Calculated properties

## V6GeSi(211) (Pm-3, cubic)
DFT (PBEsol) results
E_vac − E_F: 4.12 eV

## AlIr5Sc2B2(110) (P4/mbm, tetragonal)
r2SCAN meta-GGA results
E_vac − E_F: 4.11 eV

## Hf2Mo2C3 (C2/m), (101) surface
r2SCAN meta-GGA results
E_vac − E_F: 3.80 eV

## CuSbTe(301) (Pnma, orthorhombic)
r2SCAN meta-GGA results
E_vac − E_F: 4.67 eV

## FeB-type YPt (Pnma), (001) surface
r2SCAN meta-GGA results
E_vac − E_F: 3.18 eV

## Er3Cu4Ge4 (Immm), (121) surface
r2SCAN meta-GGA results
E_vac − E_F: 4.06 eV

## BiAuPd2(211) (P4/mmm, tetragonal)
r²SCAN+rVV10 results
E_vac − E_F: 4.58 eV

## Pt5B2(111) (C2/c, monoclinic)
r²SCAN+rVV10 results
E_vac − E_F: 5.31 eV

## Ir2Ti2Y(112) (I4/mmm, tetragonal)
r2SCAN meta-GGA results
E_vac − E_F: 4.20 eV

## ScSe3(102) (P21/m, monoclinic)
r²SCAN+rVV10 results
E_vac − E_F: 5.67 eV

## ScPdAg2 (I4/mmm), (112) surface
r2SCAN meta-GGA results
E_vac − E_F: 4.25 eV

## Mn3Fe2 (R-3m), (10-14) surface
r2SCAN meta-GGA results
E_vac − E_F: 3.95 eV

## Au6Cu5(011) (Immm, orthorhombic)
r2SCAN meta-GGA results
E_vac − E_F: 4.78 eV

## Ir2Ti2La(105) (I4/mmm, tetragonal)
r2SCAN meta-GGA results
E_vac − E_F: 3.20 eV

## AgCu2Y6(011) (Immm, orthorhombic)
r²SCAN+rVV10 results
E_vac − E_F: 3.18 eV

## BeCu4Er(11-20) (P-6m2, hexagonal)
r2SCAN meta-GGA results
E_vac − E_F: 4.01 eV